First-principles data

formula & symmetry & method & result \\
\hline
MnCu6Ge2 & C2/m & DFT-r2SCAN & cell volume per atom 13.1 A^3/atom \\
WRh8 & I4/mmm & DFT-r2SCAN & unscreened intraband plasma energy 5.35 eV; lowest principal unscreened plasma frequency 5.10 eV; ħω of the lowest plasmon 9.85 eV; quasi-static Q_LSPR (−ε1/ε2) at 633 nm 0.42; percentage of solar radiation absorbed by an opaque slab 23 %; visible light transmittance of a 10 nm film 8 % \\
Pd2Pt9Ag & P4/mmm & DFT-r2SCAN & shear modulus G 64.5 GPa; Young's modulus (Y) 178 GPa; transverse contraction ratio 0.38; calculated density 18.8 g cm⁻³; bulk modulus −V(∂P/∂V) 239 GPa; elastic anisotropy (universal index) 0.59 \\
LaGd2Mg3CdIn2 & Amm2 & DFT-r2SCAN & per-atom electron population of the occupied La(5d) states 2.5; band center ε_5d − EF of occupied La states -1.36 eV; per-atom electron population of the occupied La(4f) states 0.1; band center ε_4f − EF of occupied La states -0.83 eV; per-atom electron population of the occupied Gd(5d) states 2.3; band center ε_5d − EF of occupied Gd states -1.35 eV \\
BaSrGaGe & Amm2 & DFT-r2SCAN & electronic DOS at the Fermi energy 0.42 per eV per atom \\
post-perovskite Fe2O3 & Cmcm & r2SCAN+U & per-atom electron population of the occupied Fe(3d) states 5.7; Fe 3d-band center vs. VBM (occupied states) -6.03 eV; per-atom electron population of the occupied O(2p) states 5.2; O 2p-band center vs. VBM (occupied states) -3.26 eV \\
Pd4PtCu3 & Immm & DFT-r2SCAN & calculated electronic band gap 0.00 eV \\
SrMgSn3 & I-4m2 & DFT-r2SCAN & plasma energy ħω_p 3.41 eV; rms electron group velocity at EF 5.40 ×10⁵ m/s; ρ0λ product 27.2 ×10⁻¹⁶ Ω m²; ωp,min 2.84 eV; ωp,max 4.33 eV; ρλ along the most favorable axis 18.2 ×10⁻¹⁶ Ω m² \\